Task: estimate the r2SCAN result for an O atom (neighbours Ga at 1.91 Å (which has 4 O), Zn at 1.99 Å (4 O), Zn at 2.06 Å (4 O), In at 2.27 Å (5 O); 2.94 Å from the defect) at an O vacancy with one H 2.0 Å away (charge 0; as H on metal; the missing O was bonded to 2 In and 2 Zn; the metals nearest to the vacant site are In at 2.1 Å, In at 2.2 Å, Zn at 2.2 Å, Zn at 2.4 Å and Zn at 3.4 Å) in amorphous multicomponent oxide with In, Ga and Zn cations in a mole ratio of 2:1:1 (remark: not checked against measurements; a learned potential made the glass; it may ionize in a larger cell; this form is never the stable one in HSE06).
Answer: contact hyperfine parameter for O-17 -76.7 MHz, ¹⁷O HFC tensor principal value of least magnitude -68.1 MHz, intermediate-magnitude principal component of the oxygen-17 hyperfine interaction -68.4 MHz and principal ¹⁷O hyperfine coupling constant of largest magnitude -93.4 MHz

Task: estimate the r2SCAN result for Al on Si's site next to Sc on Si's site in 4H-SiC in P63mc (in its lowest form at each charge) (remark: not checked against measurements).
Answer: lowest principal value of the force dipole tensor at defect charge q = -1, Fermi level at the top of the valence band (positive when it dilates the crystal) 15.0 eV, middle eigenvalue of the elastic dipole tensor, charge state -1, EF at the valence band maximum (positive for lattice expansion) 19.2 eV and largest elastic dipole eigenvalue at charge -1, Fermi energy at the valence-band maximum (positive if the lattice expands) 19.9 eV

Task: estimate the r²SCAN+rVV10 result for the etch step HBr(g) → Br (held as an anion, near the surface but with no covalent bond to it) + H (on 1 O) (HBr splitting its H-Br bond, starting over Ta and O) on amorphous Ta2O5 with 4.7 OH per nm² (1.27 nm² cell) (remark: not checked against measurements; no saddle was found; one patch of a glass that a learned potential made; the barrier from the intact adsorbed state is unknown; the surface is metastable, as it has a lower form).
Answer: Ea from the start of the path 0.00 eV

Task: estimate the r²SCAN+rVV10 result for the etch step CHF3(g) → CHF2 (on 3 Ti) + F (on 3 Ti) (CHF3 breaking its C-F bond) on bare Ti-terminated TiN(111) (A = 0.93 nm² per surface cell) (remark: not checked against measurements; r2SCAN+rVV10's magnetism here may be an artefact).
Answer: E_ads before reaction (negative = bound) -0.26 eV